Simulation summary

Task: estimate the r²SCAN ΔSCF on r²SCAN+rVV10 geometries result for a Br atom (bonded to Hf of the surface; accepting 3 H bonds from O) of reacted HBr (split into Br (on Hf) and H (on O)) on hydroxylated m-HfO2(001) slab with 7.6 bridge-bonded OH per nm² of surface (areal coverage of 0.95 per square nanometer) (remark: not checked against measurements; other products may be lower).
Answer: chemical shift ΔE_b of the bromine 3d5/2 binding energy relative to bromine bonded to hydrogen in HBr vapour -3.87 eV, ΔBE_initial(Br 3d5/2) vs. Br bonded to H in HBr(g) -1.61 eV and final-state component ΔE_final of the Br 3d5/2 shift from Br bonded to H in HBr gas -2.26 eV

Q: What does PBEsol ΔSCF on r²SCAN+rVV10 geometries give for a Br atom (in Br5Ta; bonded to Ta; accepting 2 H bonds from O; one of 5 alike) of reacted TaBr5 (turned into Br5HOTa (with OH from the slab, with no bond to the surface)) on hydroxyl-covered (0001) face of alpha-Al2O3 bearing 15.3 bridged OH groups per square nanometre (areal coverage of 0.73 per square nanometer) (remark: not checked against measurements; other products may be lower)?
A: The Br 3d5/2 chemical shift referenced to gas-phase TaBr5, mean of 5 Br bonded to Ta is -2.86 eV.